Simulation summary

Within DFT-LDA, Y3In3Ga2N8 (Cm, #8) is found to have a density of 7.307 g/cm³, a mean distance to the nearest neighbour of 2.226 Å, a lattice constant a of 21.11 Å, a lattice constant b of 3.253 Å, a lattice constant c of 5.741 Å and a β of the conventional cell of 96.09 °.

Within GGA-PBEsol, LiScBiNbO6 (Pm, #6) is found to have a density of 5.614 g/cm³, a mean distance to the nearest neighbour of 1.970 Å, a lattice constant a of 4.217 Å, a lattice constant b of 3.925 Å, a lattice constant c of 8.040 Å and a β of the conventional cell of 91.51 °.

Within GGA-PBEsol, InB3N4 (P-43m, #215) is found to have a density of 5.284 g/cm³, a mean distance to the nearest neighbour of 1.705 Å, a lattice constant a of 3.998 Å, a mean distance from B to its 4 nearest neighbours of 1.667 Å and a mean distance from In to its 4 nearest neighbours of 1.966 Å.

Si3C5 (P3m1, #156) was studied in GGA-PBE, where its density equals 3.164 g/cm³, its mean distance to the nearest neighbour equals 1.773 Å, its lattice constant a equals 2.985 Å, its lattice constant c equals 9.817 Å, its mean distance from C to its 4 nearest neighbours equals 1.816 Å and its mean distance from Si to its 4 nearest neighbours equals 1.861 Å.